Calculated properties

* single interstitial Sn atom in a-Ni₆₀Nb₄₀, relaxed from the largest voids, site-averaged: r2SCAN (remark: this method missed its lab check; a learned potential made the glass; other atoms move most in some hops; single hops understate the barrier to diffusion) single-hop diffusion barrier, easiest hop 1.49 eV
* an extra Sb atom in amorphous Ru80P20, relaxed from the largest voids, mean over sites: PBEsol on r2SCAN geometries (remark: the same calculation in r2SCAN missed its lab check; a learned potential made the glass; other atoms move most in some hops; single hops understate the barrier to diffusion) single-hop diffusion barrier, easiest hop 1.59 eV
* single interstitial Ti atom in a-Ni₅₀Ta₅₀, relaxed from the largest voids, site-averaged: r2SCAN (remark: this method missed its lab check; a learned potential made the glass; single hops understate the barrier to diffusion) single-hop diffusion barrier, easiest hop 1.61 eV
* single interstitial In atom in a-Ru₄₆W₂₈N₂₆, relaxed from the largest voids, site-averaged: r2SCAN (remark: this method missed its lab check; a learned potential made the glass; other atoms move most in some hops; single hops understate the barrier to diffusion) single-hop diffusion barrier, easiest hop 2.19 eV
* single interstitial La atom in a-Ni₅₅W₄₅, relaxed from the largest voids, site-averaged: RPBE on r2SCAN geometries (remark: the same calculation in r2SCAN missed its lab check; a learned potential made the glass; single hops understate the barrier to diffusion) single-hop diffusion barrier, easiest hop 2.17 eV
* single interstitial Bi atom in a-Ta₇₅Si₂₅, relaxed from the largest voids, site-averaged: r2SCAN (remark: this method missed its lab check; a learned potential made the glass; some hops end in hardly any well; single hops understate the barrier to diffusion) single-hop diffusion barrier, easiest hop 2.22 eV, E_sol at the saddle point of the easiest hop, referenced to bulk Bi 5.13 eV
* single interstitial Nb atom in a-Ru₈₀P₂₀, relaxed from the largest voids, site-averaged: PBEsol on r2SCAN geometries (remark: the same calculation in r2SCAN missed its lab check; a learned potential made the glass; other atoms move most in some hops; single hops understate the barrier to diffusion) single-hop diffusion barrier, easiest hop 1.57 eV
* single interstitial In atom in a-Ru₅₀Zr₅₀, relaxed from the largest voids, site-averaged: r2SCAN (remark: this method missed its lab check; a learned potential made the glass; a lower path may be missing; some hops end in hardly any well; single hops understate the barrier to diffusion) single-hop diffusion barrier, easiest hop 1.63 eV